First-principles data

- gas-phase reaction BMe2(hmds) → BMe2 + hmds, hmds: bis(trimethylsilyl)amido: ωB97M-V//PBE0-D3(BJ) (remark: not checked against measurements) BDE at 298 K 542.1 kJ/mol, reaction free energy at 298 K and 1 bar 472 kJ/mol, reaction free energy at 500 K and 1 bar 425 kJ/mol, reaction free energy at 700 K and 1 bar 379 kJ/mol
- the gas-phase reaction CoCp(CO)(CNMe) → CoCp(CNMe) + CO, CNMe: methyl isocyanide: ωB97M(2)//PBE0-D3(BJ) (remark: this method missed its lab check; far from the other functionals) BDE at 298 K 297.4 kJ/mol
- gas-phase reaction BMe2(acac) → BMe2 + acac, acac: acetylacetonato: ωB97M(2)//PBE0-D3(BJ) (remark: not checked against measurements) BDE at 298 K 555.9 kJ/mol
- gas-phase reaction BiMe2(NMe2) → BiMe2 + NMe2: ωB97M(2)//PBE0-D3(BJ) (remark: not checked against measurements) BDE at 298 K 189.0 kJ/mol
- the gas-phase reaction AlMe2(OPh) → AlMe2 + OPh: ωB97M-V//PBE0-D3(BJ) (remark: not checked against measurements) BDE at 298 K 433.6 kJ/mol, reaction free energy at 298 K and 1 bar 384 kJ/mol, reaction free energy at 500 K and 1 bar 347 kJ/mol, reaction free energy at 700 K and 1 bar 311 kJ/mol
- the gas-phase reaction InCl2(NMe2) → InCl2 + NMe2: CCSD(T)//PBE0-D3(BJ) (remark: not checked against measurements) BDE at 298 K 238.9 kJ/mol
- gas-phase reaction PtBr2 → PtBr + Br: CCSD(T)//PBE0-D3(BJ) (remark: not checked against measurements; spin-orbit coupling is treated only roughly; the program warned about an electronic state) BDE at 298 K 284.2 kJ/mol
- gas-phase reaction TaF → Ta + F: r2SCAN-D4//PBE0-D3(BJ) (remark: spin-orbit coupling is treated only roughly; the program warned about an electronic state) BDE at 298 K 563.6 kJ/mol
- the gas-phase reaction Ge(thd)2 → Ge(thd) + thd, thd: 2,2,6,6-tetramethyl-3,5-heptanedionato: PBE0-D3(BJ) (remark: not checked against measurements) BDE at 298 K 349.2 kJ/mol, reaction entropy change at 298 K, 1 bar 225 J/(mol K)
- gas-phase reaction Mo(CO)5(OH2) → Mo(CO)4(OH2) + CO: r2SCAN-D4//PBE0-D3(BJ) (remark: this method missed its lab check) BDE at 298 K 152.6 kJ/mol
- the gas-phase reaction PCl2(NH2) → PCl2 + NH2: ωB97M(2)//PBE0-D3(BJ) (remark: not checked against measurements) BDE at 298 K 345.5 kJ/mol
- gas-phase reaction GeI3 → GeI2 + I: PBE0-D3(BJ) BDE at 298 K 114.8 kJ/mol, reaction entropy change at 298 K, 1 bar 125 J/(mol K)
- gas-phase reaction HfCl4(AsH3) → HfCl4 + AsH3: r2SCAN-D4//PBE0-D3(BJ) (remark: not checked against measurements) BDE at 298 K 24.5 kJ/mol
- the gas-phase reaction Ru(CO)4(PEt3) → Ru(CO)4 + PEt3: ωB97M(2)//PBE0-D3(BJ) (remark: this method missed its lab check) BDE at 298 K 209.1 kJ/mol
- gas-phase reaction ZnMe(OCH2CF3) → ZnMe + OCH2CF3: PBE0-D3(BJ) (remark: not checked against measurements) BDE at 298 K 367.6 kJ/mol, reaction entropy change at 298 K, 1 bar 155 J/(mol K)
- gas-phase reaction Si(NHMe)(OMe)3 → Si(OMe)3 + NHMe: ωB97M-V//PBE0-D3(BJ) (remark: not checked against measurements) BDE at 298 K 460.0 kJ/mol, reaction free energy at 298 K and 1 bar 406 kJ/mol, reaction free energy at 500 K and 1 bar 369 kJ/mol, reaction free energy at 700 K and 1 bar 332 kJ/mol
- the gas-phase reaction TeH(SH) → TeH + SH: ωB97M-V//PBE0-D3(BJ) (remark: not checked against measurements; spin-orbit coupling is treated only roughly) BDE at 298 K 208.1 kJ/mol, reaction free energy at 298 K and 1 bar 172 kJ/mol, reaction free energy at 500 K and 1 bar 147 kJ/mol, reaction free energy at 700 K and 1 bar 122 kJ/mol
- the gas-phase reaction LaCl3(NH3) → LaCl3 + NH3: r2SCAN-D4//PBE0-D3(BJ) (remark: not checked against measurements) BDE at 298 K 113.0 kJ/mol
- gas-phase reaction AsMe2(OH) → AsMe2 + OH: ωB97M-V//PBE0-D3(BJ) (remark: not checked against measurements) BDE at 298 K 350.8 kJ/mol, reaction free energy at 298 K and 1 bar 306 kJ/mol, reaction free energy at 500 K and 1 bar 275 kJ/mol, reaction free energy at 700 K and 1 bar 245 kJ/mol
- the gas-phase reaction Co(hfac)3 → Co(hfac)2 + hfac, hfac: hexafluoroacetylacetonato: PBE0-D3(BJ) (remark: not checked against measurements; the functionals disagree widely) BDE at 298 K 171.7 kJ/mol, reaction entropy change at 298 K, 1 bar 272 J/(mol K)
- the gas-phase reaction PtCl3 → PtCl2 + Cl: CCSD(T)//PBE0-D3(BJ) (remark: not checked against measurements; spin-orbit coupling is treated only roughly; the program warned about an electronic state) BDE at 298 K 174.4 kJ/mol
- gas-phase reaction Nb(NtBu)I3 → Nb(NtBu)I2 + I: PBE0-D3(BJ) (remark: not checked against measurements) BDE at 298 K 306.5 kJ/mol, reaction entropy change at 298 K, 1 bar 166 J/(mol K)
- the gas-phase reaction GaMe3(NHMe2) → GaMe3 + HNMe2: PBE0-D3(BJ) (remark: this method missed its lab check) BDE at 298 K 81.9 kJ/mol, reaction entropy change at 298 K, 1 bar 169 J/(mol K)
- the gas-phase reaction ZrCl2(OH)2 → ZrCl(OH)2 + Cl: ωB97M(2)//PBE0-D3(BJ) (remark: not checked against measurements) BDE at 298 K 486.9 kJ/mol